First-principles data

Formula; Space group; Case; Theory; Remark; Result
diffusive transport of cobalt along the Ir(111)/TiN(111) coincidence interface (TiN terminated by Ti); -; coincidence-site match of 16:13 surface cells, θ = 13.9°, TiN strain 0.8%, 0.8%; DFT (r2SCAN); "this method missed its lab check; an idealized interface"; "relative stability of substitutional Co (energy above the lowest-energy Co state there) 0.00 eV; energy of the Co_Ir–V_Ir pair relative to the most stable Co state there 1.31 eV"
(OH + H)/Si(100)-(2×1) with one pair on every dimer and all pairs oriented alike along the row; -; "band of the bend of OH bonded to Si (mixed with the Si-O stretch of OH bonded to Si; 3 modes per cell) at the reacting site before the step O-H* + HfCl4 → O-HfCl3* + HCl, 1.2 nm² surface cell"; r²SCAN+rVV10; -; contribution of the assigned motion to the band 70 %
amorphous In-Zn oxide (In:Zn = 1:1); -; "In atom (neighbours O at 2.13, 2.15, 2.21, 2.22 and 2.28 Å; H at 1.93 Å; nearest metal Zn at 3.13 Å; 1.92 Å from the defect) at an O vacancy holding one H (charge +1; as H on metal; the missing O was bonded to 3 In; nearest metals In at 1.9 Å, In at 2.3 Å, In at 2.6 Å, Zn at 3.3 Å and Zn at 3.3 Å)"; r²SCAN ΔSCF; "not checked against measurements; a learned potential made the glass; includes a lasting rearrangement of the glass; without the cell's charged background, about 0.2 eV higher per unit of positive charge"; In 3d binding energy relative to the average for indium in the defect-free film -0.12 eV
a-GeS2; -; reaction Ge-S + HCl → Ge-Cl + H-S of one molecule with one Ge-S bond, site selected as typical, Ge–S distance 2.27 Å, first shell of 4 S for the attacked Ge and 2 Ge for the leaving S, Ge–S–Ge = 82°; r²SCAN+rVV10; "this method missed its lab check on reaction energies; a learned potential made the glass"; "Gibbs free energy of reaction at 25 °C with each gas at 1 bar 0.36 eV; Gibbs free energy of reaction at 400 °C with each gas at 1 bar 0.90 eV; Gibbs free energy of reaction at 900 °C with each gas at 1 bar 1.59 eV"
a-InGaZnO4 terminated by OH at an areal density of 6.9 nm⁻²; -; gain peak (mostly the O-H stretch of hydrogen-bonded OH bonded to two Zn) in the infrared difference spectrum (after less before, reacting groups only, field normal to the surface, 20 cm-1 line width) of the step O-H* + O-WF5* → (O)2WF4* + HF (earlier: WF6 binds at O-H and loses F as HF), 1.2 nm² surface cell; r²SCAN+rVV10; "such values missed their lab check in r2SCAN+rVV10; one small patch, and a learned potential made the glass; the product may have lower forms"; ω_harm 3620 cm⁻¹
a Si vacancy near the interface of nitrided SiO2 on Si(110); -; 8.4 Å into the Si from interface 1, at a site bonded to 4 Si; TASK; "one site in one model; shallow levels aren't counted"; "stable charge state q for E_F = E_V (Si) 0.00 e; most stable charge state for a Fermi level at the Si conduction-band edge -2 e"
amorphous As2Se3; -; one Ar atom; r²SCAN+rVV10; "not checked against measurements; a learned potential made the glass; in some cells one of the path's saddles is unconfirmed, so the barrier may be too low, or a lower path may be missing, or the top is approximate, as no saddle converged"; "median percolation barrier for permeation through 5 glass cells, each measured from the free gas 0.99 eV; permeation barrier including zero-point energy, from the gas phase to the top of the easiest path through the glass (median over 5 cells) 1.01 eV; 5-cell median of the bottleneck energy on the easiest diffusion path through the glass, relative to the most stable site 1.07 eV; migration energy E_m including zero-point energy (highest point of the easiest path across the glass, relative to the most stable site, 5-cell median) 1.07 eV"
V_Si near the interface of SiO2 on a strain-relaxed Si0.5Ge0.5(001) substrate; -; 0.8 Å into the Si0.5Ge0.5 from interface 2, at a site bonded to 1 Ge + 2 O + 1 Si; TASK; "one site in one model; the defect moves or rebonds away from this site; includes a wider rearrangement of the stack; the same calculation in HSE06 missed its lab check"; effective U for charge state 0 0.37 eV
molybdenum (Mo); Im-3m, no. 229; random distribution of Cr on the Mo sublattice, 6.0 for every 100 sites of the host lattice, starting from ferromagnetic order; r²SCAN on PBEsol geometries; this functional tends to overestimate metals' moments; g(E_F), electronic density of states per atom at the Fermi level 0.53 states/(eV atom)
zircon-type hafnium orthosilicate; -; defect pair of a vacancy on the oxygen sublattice and silicon on the hafnium site, minimum-energy configuration at every charge state; DFT (r2SCAN); not checked against measurements; "defect relaxation volume in charge state -1 at E_F = E_VBM -0.8 Å^3; relaxation volume at charge -1, Fermi level at the bottom of the conduction band -4.8 Å^3"
reaction IrCp(CO)2* → Ir(CO)2* + (Cp)* on Ir(111) precovered with 5.6 CO per nm²; -; supercell area of 1.61 nm²; harmonic transition-state theory on r²SCAN+rVV10//rev-vdW-DF2; "the same calculation in rev-vdW-DF2 missed its lab check on clean surfaces' barriers; may be too fast, as any rise to the separated fragments isn't counted"; log10 of the reactive sticking coefficient at 300 °C, neglecting site blocking by the layer 0.0
C atom in an interstitial position near the boundary between nitrided SiO2 and 4H-SiC polar faces; -; 0.6 Å into the amorphous SiO2 from interface 2, the C face, (000-1), of 4H-SiC against nitrided SiO2, bonded to 1 N + 1 O + 1 Si at charge +2, bonded to 1 N + 1 O + 2 Si at charge -2, Fermi level at the VBM of 4H-SiC, against graphite; HISS; "one site in one model; not checked against measurements"; ΔH_f (q = +2) 2.66 eV
isolated slab with 6 metal-atom layers built from bulk P21/c ZrO2 in the (001) orientation; -; 2×1 cell with bare faces: 1 Al substituted for Zr, 1 H_i, 54 Å² cell, dopant layer = 2nd cation layer from the surface; r²SCAN+rVV10; this method missed its lab check; energy change on moving Al from the slab center to the given site (negative if downhill) -0.831 eV per Al
reaction HF* → F* + H* on Al/Cu-terminated η2-CuAl(001) (axes b < c < a); -; -; harmonic transition-state theory on optB88-vdW//rev-vdW-DF2; the same calculation in rev-vdW-DF2 missed its lab check on barriers; "log10 k_fwd (s⁻¹) at 200 °C 13.0; log10 k_fwd (s⁻¹) at 300 °C 13.1; log10 k_fwd (s⁻¹) at 400 °C 13.1; base-10 logarithm of the per-site reverse rate constant in s⁻¹ at 300 °C and unit coverages -4.0; log₁₀ of the surface reaction probability per collision from the gas phase at 300 °C 0.0"
amorphous SiOₓ with x = 1.75 (modelled as Si40O70); -; reaction Si-Si + HCl → Si-Cl + H-Si of one molecule with one Si-Si bond, at one 2.3 Å bond picked for a low product, with the attacked Si bonded to 3 O and 1 Si, and the leaving Si to 3 O and 1 Si at angles of 110°, 110° and 111° to the bond; transition-state theory on r²SCAN+rVV10; "not checked against measurements; the glass is a bond-switching model; other bonds change too; may be several orders of magnitude too high; the highest of 2 saddles; no tunnelling or back reaction"; "log10 rate coefficient (s⁻¹, molecule already at the bond, 25 °C) -27.4; base-10 logarithm of the per-bond reaction rate in s⁻¹ under equilibrium with the gas phase (p = 1 bar, T = 25 °C) -27.5"
amorphous In-Ga-Zn-O (In:Ga:Zn = 5:1:3); -; "Zn atom (bonded to 4 O; 2.81 Å from the defect) at interstitial H (charge -1; as a hydroxyl; nearest metals Zn at 2.5 Å, Zn at 2.8 Å, In at 2.8 Å, In at 2.8 Å and Zn at 2.8 Å)"; LAK on r²SCAN geometries; "such values missed their lab check; a learned potential made the glass; it may ionize in a larger cell; metals trap two of the electrons, and in HSE06 such forms are almost never as stable as charge +1; includes a lasting rearrangement of the glass"; electric quadrupole interaction constant C_Q(⁶⁷Zn) 22.7 MHz
4H-silicon carbide; -; lanthanum substitutional on silicon, 4H, Si(k) site, q = -1; HSE06 (partly with r²SCAN force constants) + T-matrix; "not checked against measurements; the defect's scattering is probably a little low; a charged defect's resonance can depend on the cell's size; from a small supercell, whose images affect the defect strongly"; lowest phonon scattering resonance frequency (sharp or broad) from phase-shift analysis 2.8 THz
MoCl5* → MoCl4* + Cl* on the Si-terminated Mo3Si(110) surface with 3.0 N(CH3)2/nm² preadsorbed; -; supercell area of 1.35 nm²; rev-vdW-DF2; the layer rearranges into a higher form than its reference, and a lower one may exist; "d(Mo–Cl) at the transition state for the bond being cleaved 3.15 angstrom; magnitude of the imaginary frequency at the transition state in the rigid-slab approximation 69 cm⁻¹; net Bader charge of the adsorbate at the transition state -1.58 e; change in forward activation energy on including zero-point energy -0.01 eV"
amorphous ternary oxide containing gallium and zinc in a mole ratio of 5 to 1; -; "O atom (bonded to 3 Ga; 3.88 Å from the defect) at an O vacancy holding one H (charge +1; as H on metal; the missing O was bonded to 2 Ga and 1 Zn; nearest metals Ga at 1.8 Å, Ga at 2.2 Å, Zn at 2.4 Å, Ga at 2.9 Å and Ga at 3.1 Å)"; DFT (r2SCAN); "such values missed their lab check; a learned potential made the glass"; "¹⁷O NMR quadrupolar coupling parameter C_Q 6.04 MHz; η (EFG) 0.12"
bare Ta(110) slab; -; "surface Ta atom (bonded to 10 Ta, and to Si and Cl of the adsorbate; 0.1 Å above the adsorbate-free surface's top heavy atom; Ta-Ta 2.78 to 3.52 Å, Ta-adsorbate Si 2.47 Å, Ta-adsorbate Cl 2.55 Å; one of 2 alike) beside reacted SiCl4 (split into ClSi (on Ta) and 3 × Cl (on Ta)), 0.81 nm⁻² coverage"; r²SCAN on r²SCAN+rVV10 geometries; other products may be lower; "Q_Bader of Ta (ground state) 0.23 e; q_Bader(Ta) with the core hole (hole charge included) -0.53 e"
amorphous ternary oxide containing gallium and zinc in a mole ratio of 1 to 1; -; O atom (bonded to 2 Ga and 2 Zn at 1.88 to 2.11 Å), defect-free, melt-quenched sample 4; HSE06 on r²SCAN geometries; "such values missed their lab check; a learned potential made the glass"; ¹⁷O NMR quadrupolar coupling parameter C_Q 2.89 MHz
t-HfO2 (112) slab in vacuum (P42/nmc, 8 cation layers); -; indices w.r.t. 3.6×3.6×5.2 Å cell, O swapped for 2 F on both sides, 3× per side per 36 Å²; r²SCAN+rVV10; "not checked against measurements; the bare film is only metastable; it may have no barrier to the lower form; only metastable"; ΔIP vs. bare film (bulk VBM reference, mean of both surfaces) 3.82 eV
aqueous oxidation of the Si-Si bond of SiF3-SiH2CH3 (a cluster model of carbon-doped silicon) by peracetic acid; -; multistep oxidation in 1 M etchant with 3 extra explicit solvent waters; r²SCAN-D4/SMD//B3LYP-D4; "this method missed its lab check; the change with temperature is unreliable"; log₁₀(k_TST/s⁻¹) per bond (80 °C, [etchant] = 1 M) 6.9
Nb2N; P-31m; Mn on N's site, the lowest of the inequivalent sites; RPBE on r²SCAN geometries; not checked against measurements; dissolution energy of Mn with bulk Mn and N2 as reference states 5.67 eV